Formula; Space group; Case; Functional; Result
ε-InSe; -; Zn-on-Se substitution (site 1 of 2), 1 of 16 replaced; r2SCAN+D3(BJ); "lattice parameter along the a axis 4.033 Å; cell length c 16.50 Å; average nearest-neighbor distance at the 3-coordinate dopant site 2.695 Å; volumetric strain based on volume per atom -1.761 %"
SrLaNiO4; Cmcm; -; r2SCAN; "lattice parameter along the a axis 5.413 Å; b 12.24 Å; cell length c 5.427 Å"
LaCa₂Se₃; P3̄m1, No. 164; P-on-Se substitution (next to 3 Ca and 3 La), 1 of 12 replaced; r2SCAN; "lattice parameter along the a axis 4.226 Å; cell length c 10.45 Å; average nearest-neighbor distance at the 6-coordinate dopant site 2.933 Å; volumetric strain based on volume per atom 0.060 %"
Nb6Mn5Ru; Immm; -; r2SCAN; "lattice parameter along the a axis 4.344 Å; b 6.146 Å; cell length c 13.02 Å"